Calculated properties

r²SCAN run on cubic IrCoTaMg (F-43m), 193Ir nuclear gamma resonance (NGR) spectrum finished: isomer shift (IS) at the Ir site relative to Ir metal = 1.69 mm/s
HSE06 run on tolovkite (IrSbS) (P213) finished: computed band gap = 2.21 eV
r²SCAN run on triclinic Zn7S2O18H10 (P-1) finished: average volume per atom = 9.7 Å³/atom
r2SCAN+U+rVV10 shifted to the HSE06 gap run on trigonal PdMn2I6 (P-31m) finished: n(0) = 2.50, high-frequency dielectric constant = 6.26, index of refraction at 589 nm = 2.74, Δn (long-wavelength limit) = 0.065, birefringence (λ = 589 nm) = 0.987, energy at which direct absorption first reaches 1 per micrometre = 1.64 eV